Calculated properties

crystal, symmetry, functional, shortest Nb-Zn distance [Å], shortest Zn-Zn distance [Å]
L12 NbZn3, Pm-3m, rev-vdW-DF2, 2.770, 2.770